DFT results

[RPBE//rev-vdW-DF2] CH3C(CH2)CH3 adsorbed on Mo(110) (remark: the same calculation in rev-vdW-DF2 missed its lab check): adsorption energy (negative if bound) = -0.38 eV, formation energy (against CH4(g) and H2(g)) = 3.30 eV
[RPBE//rev-vdW-DF2] SiCl4 adsorbed on Si/Ti-terminated C54-TiSi2(131) (axes a < b < c) (remark: the same calculation in rev-vdW-DF2 missed its lab check): adsorption energy (negative if bound) = 0.18 eV, formation energy (against HCl(g), SiH4(g) and H2(g)) = -2.57 eV